Calculated properties

Formula; Space group; System; Functional; Result; experimental value
ordered HgBr0.5Cl0.5; I4mm, tetragonal; -; r²SCAN+rVV10; "density 7.55 g/cm³; energy above competing phases 3 meV/atom; cohesive energy 1.68 eV/atom"; -
LaMn12B6 (lanthanum manganese boride); C2/m, monoclinic; ISPIN = 1; DFT (r2SCAN); "density 7.54 g/cm³; cohesive energy 4.16 eV/atom; states at Fermi level 1.267 per eV per atom"; -
Pd5PtBi4; Pmm2; -; DFT (r2SCAN); "density 12.73 g/cm³; energy above competing phases 61 meV/atom; cohesive energy 3.75 eV/atom; states at Fermi level 0.45 per eV per atom"; -
La-Mg-Co compound LaMgCo4; F-43m, cubic; -; DFT-PBE; "density 7.22 g/cm³; energy above competing phases 57 meV/atom; cohesive energy 4.31 eV/atom; states at Fermi level 1.69 per eV per atom"; -
B2NU; R-3m, rhombohedral; -; DFT (r2SCAN); "density 10.32 g/cm³; energy above competing phases 216 meV/atom; cohesive energy 6.48 eV/atom; states at Fermi level 0.44 per eV per atom"; -
MnFeGaS4 (manganese iron gallium sulfide); I-4, tetragonal; -; DFT (r2SCAN); "density 3.43 g/cm³; energy above competing phases 23 meV/atom; cohesive energy 4.01 eV/atom"; -
Ba3SrTa2O9 (barium strontium tantalum oxide); P-3m1, trigonal; ISPIN = 1; DFT-PBE; "density 6.96 g/cm³; cohesive energy 6.43 eV/atom"; -
Ba2CuSbO6; Fm-3m; -; DFT (r2SCAN); "density 7.01 g/cm³; energy above competing phases 53 meV/atom; cohesive energy 4.76 eV/atom; states at Fermi level 0.05 per eV per atom"; -
Li-La-Bi compound Li3LaBi2; P-3m1, trigonal; -; DFT (r2SCAN); "density 6.50 g/cm³; energy above competing phases -28 meV/atom; cohesive energy 3.09 eV/atom"; -
LaCu5S4; P2/c; -; DFT-PBE; "density 5.39 g/cm³; energy above competing phases 23 meV/atom; cohesive energy 4.06 eV/atom"; -
AgMnCrF6 (silver manganese chromium fluoride); R3, rhombohedral; -; DFT-PBE; "density 4.28 g/cm³; energy above competing phases 85 meV/atom; cohesive energy 4.12 eV/atom"; -
Na-Au-Sn compound NaAu2Sn; Cmcm, orthorhombic; -; DFT (r2SCAN); "density 10.12 g/cm³; energy above competing phases 52 meV/atom; cohesive energy 3.07 eV/atom; states at Fermi level 0.36 per eV per atom"; -
Ti7O10; C2/m; -; DFT (r2SCAN); "density 4.73 g/cm³; cohesive energy 6.70 eV/atom; states at Fermi level 0.405 per eV per atom"; -
Y2SnSe5; C2/m; -; r²SCAN+rVV10; "density 5.92 g/cm³; energy above competing phases 63 meV/atom; cohesive energy 4.68 eV/atom; states at Fermi level 0.14 per eV per atom"; -
CaBe2F6; C2/c; -; DFT-PBE; "density 2.31 g/cm³; energy above competing phases 35 meV/atom; cohesive energy 5.27 eV/atom"; -
YScH3; Fd-3m; -; DFT (r2SCAN); "density 3.68 g/cm³; energy above competing phases 58 meV/atom; cohesive energy 3.68 eV/atom; states at Fermi level 0.39 per eV per atom"; -
FeNiAs; P-62m; -; DFT (r2SCAN); "density 8.14 g/cm³; states at Fermi level 0.38 per eV per atom"; -
VSb2 (vanadium antimonide); I4/mcm, tetragonal; -; DFT-PBEsol; "density 8.36 g/cm³; states at Fermi level 0.89 per eV per atom"; -
BaHfSe3; Cmc21; -; r²SCAN+rVV10; "density 6.56 g/cm³; energy above competing phases 61 meV/atom; cohesive energy 5.29 eV/atom; states at Fermi level 0.01 per eV per atom"; -
C2NNb4; I4/mmm, tetragonal; -; DFT (r2SCAN); "density 7.85 g/cm³; energy above competing phases 99 meV/atom; cohesive energy 7.30 eV/atom; states at Fermi level 0.42 per eV per atom"; -
FeF3; R32; -; DFT (r2SCAN); "density 3.50 g/cm³; energy above competing phases 118 meV/atom; cohesive energy 4.33 eV/atom"; FeF3 (R-3c): density = 3.52 g/cm³ (293 K), cohesive energy = 4.25 eV per atom (heats of formation)
ClNaO2; C2/c, monoclinic; -; DFT (r2SCAN); "density 2.55 g/cm³; energy above competing phases 339 meV/atom; cohesive energy 2.74 eV/atom"; density = 2.468 g/cm³
NiW2Cl8 (nickel tungsten chloride); C2/m, monoclinic; -; r²SCAN+U+rVV10; "density 4.68 g/cm³; energy above competing phases 48 meV/atom"; -
Th-Pb compound ThPb; P312, trigonal; -; DFT (r2SCAN); "density 11.83 g/cm³; energy above competing phases 19 meV/atom; cohesive energy 4.85 eV/atom; states at Fermi level 0.69 per eV per atom"; ThPb (tetragonal, related to α-ThSi2, I41/amd): density = 12.51 g/cm³ (X-ray density, X-ray powder diffraction)